rev-vdW-DF2 predicts that the Ta(CH3O)2 adsorbate on an ε-TaN(10-11) slab with N termination has a shortest Ta-N distance (adsorbate Ta, surface N) of 1.98 angstrom, a shortest Ta_ads–Ta_surf distance of 2.84 angstrom, a shortest O-Ta distance (adsorbate O, surface Ta) of 2.11 angstrom, a longest Ta-O bond length in the adsorbate of 2.08 angstrom and a longest C-O bond length in the adsorbate of 1.44 angstrom.